double perovskite Sr2ErNbO6, temperature: 300 | Boltzmann equation in r²SCAN | mean phonon thermal conductivity at 300 K calculated with the r2SCAN functional 2.97 W/mK | smallest principal value of the lattice thermal conductivity tensor at 300 K from the Boltzmann transport equation with r²SCAN 2.90 W/mK | κL anisotropy (max/min) at 300 K from the r²SCAN phonon BTE 1.07 | mean phonon Γ/ω at 300 K (r2SCAN BTE) 3.30 % | off-diagonal share of the lattice thermal conductivity at 300 K from r2SCAN Boltzmann transport 16.00 %
Hg2CdS3 in Imm2, temperature: 300 | Boltzmann equation in r²SCAN | mean phonon thermal conductivity at 300 K calculated with the r2SCAN functional 0.735 W/mK | smallest principal value of the lattice thermal conductivity tensor at 300 K from the Boltzmann transport equation with r²SCAN 0.58 W/mK | κL anisotropy (max/min) at 300 K from the r²SCAN phonon BTE 1.50 | mean phonon Γ/ω at 300 K (r2SCAN BTE) 6.96 % | off-diagonal share of the lattice thermal conductivity at 300 K from r2SCAN Boltzmann transport 18.31 %